Simulation summary

* (101) surface of α-cristobalite SiO2 with 4.9 Q³ silanols/nm², band of the Si-O stretch of O bonded to Hf and Si (mixed with the Hf-O stretch of O bonded to Hf and Si; one mode per cell) at the reacting site before the step Hf-O-H* + Zr(NMe2)4 → Hf-O-Zr(NMe2)3* + HNMe2 (earlier: HfCl4 binds at O-H and loses Cl as HCl, then H2O replaces the grafted group's Cl with OH, releasing HCl (three times)), 1.6 nm² surface cell: GGA-PBEsol average interatomic distance in the bonds that stretch 1.619 Å